Computed values

RbHg2AlSe4 (I222)
functional: r2SCAN+rVV10 shifted to the HSE06 gap
static refractive index n(0): 2.41
optical dielectric constant: 5.81
n(589 nm): 2.61
optical birefringence (λ → ∞): 0.451
refractive-index anisotropy at 589 nm: 0.550
direct absorption edge (α = 1 μm⁻¹): 2.64 eV

Na4BeCl6 (#9)
functional: r2SCAN+rVV10 shifted to the HSE06 gap
static refractive index n(0): 1.55
optical dielectric constant: 2.42
n(589 nm): 1.57
optical birefringence (λ → ∞): 0.002
refractive-index anisotropy at 589 nm: 0.002
Abbe number (νd): 50

KYI4 (#12)
functional: r2SCAN+rVV10 shifted to the HSE06 gap
static refractive index n(0): 1.94
optical dielectric constant: 3.78
n(589 nm): 2.02
optical birefringence (λ → ∞): 0.065
refractive-index anisotropy at 589 nm: 0.083
Abbe number (νd): 17

FrYS2 (#166)
functional: r2SCAN+rVV10 shifted to the HSE06 gap
static refractive index n(0): 2.20
optical dielectric constant: 4.84
n(589 nm): 2.30
optical birefringence (λ → ∞): 0.036
refractive-index anisotropy at 589 nm: 0.040
Abbe number (νd): 15

CsAgTcBr6 (P312)
functional: r2SCAN+rVV10 shifted to the HSE06 gap
static refractive index n(0): 1.98
optical dielectric constant: 3.91
n(589 nm): 2.26
optical birefringence (λ → ∞): 0.091
refractive-index anisotropy at 589 nm: 0.348
direct absorption edge (α = 1 μm⁻¹): 2.22 eV

RbPaTiO5 (#15)
functional: r2SCAN shifted to the HSE06 gap
static refractive index n(0): 1.88
optical dielectric constant: 3.53
n(589 nm): 1.92
optical birefringence (λ → ∞): 0.052
refractive-index anisotropy at 589 nm: 0.056
Abbe number (νd): 33

C8H10N4O4S (#2)
functional: r2SCAN+rVV10 shifted to the HSE06 gap
static refractive index n(0): 1.86
optical dielectric constant: 3.45
n(589 nm): 1.95
optical birefringence (λ → ∞): 0.424
refractive-index anisotropy at 589 nm: 0.520
direct absorption edge (α = 1 μm⁻¹): 2.56 eV

Ho(TeO3)Cl (Pnma)
functional: r2SCAN shifted to the HSE06 gap
static refractive index n(0): 1.85
optical dielectric constant: 3.43
n(589 nm): 1.89
optical birefringence (λ → ∞): 0.088
refractive-index anisotropy at 589 nm: 0.098
Abbe number (νd): 34

CdCl2-type NiI2
functional: r2SCAN+U+rVV10 shifted to the HSE06 gap
static refractive index n(0): 2.39
optical dielectric constant: 5.69
n(589 nm): 2.59
optical birefringence (λ → ∞): 0.094
refractive-index anisotropy at 589 nm: 0.117
direct absorption edge (α = 1 μm⁻¹): 2.73 eV

WMo3Se8 (#187)
functional: r2SCAN+rVV10 shifted to the HSE06 gap
static refractive index n(0): 3.57
optical dielectric constant: 12.7
n(589 nm): 4.32
optical birefringence (λ → ∞): 0.732
refractive-index anisotropy at 589 nm: 1.346
direct absorption edge (α = 1 μm⁻¹): 1.83 eV

Cs2BeCrSe4 (Fddd)
functional: r2SCAN+rVV10 shifted to the HSE06 gap
static refractive index n(0): 2.26
optical dielectric constant: 5.11
n(589 nm): 2.25
optical birefringence (λ → ∞): 0.322
refractive-index anisotropy at 589 nm: 0.663
direct absorption edge (α = 1 μm⁻¹): 1.53 eV

Rb2KAt3 (#164)
functional: r2SCAN+rVV10 shifted to the HSE06 gap
static refractive index n(0): 1.79
optical dielectric constant: 3.22
n(589 nm): 1.85
optical birefringence (λ → ∞): 0.001
refractive-index anisotropy at 589 nm: 0.001
Abbe number (νd): 20